DFT results

At the revPBE+D3(BJ) level, body-centered tetragonal zinc monoxide shows a hole mass (harmonic mean over directions) of 0.444 m_e. In the lab, ZnO (P63mc) shows a hole mass of 0.59 m_e (overall value).